Simulation summary

[optB88-vdW//rev-vdW-DF2] cyclo[C(CH2CH3)CH2CH2CH2CH2CH]* on Ru(10-11) (remark: the same calculation in rev-vdW-DF2 missed its lab check): adsorption energy ΔE_ads (exothermic negative) = -1.53 eV, reaction energy of formation from gaseous CH4 and gaseous H2 = 4.79 eV
[HSE06-D3(BJ)//r2SCAN+rVV10] otherwise clean Si(001)-(2×1) with a Ge top layer, reaction SiH2CH3* → SiH(CH3)* + H* (decomposition of an adsorbed fragment; the group's H moves to a surface Ge atom that is three or more bonds from its site, and its Si atom bonds to a surface Ge atom that is two bonds from its site) at the two atoms of one dimer (Ge-SiH2CH3 and Ge-H), A = 2.36 nm² per surface cell (remark: not checked against measurements): reaction energy to the product, at the best site found = -0.26 eV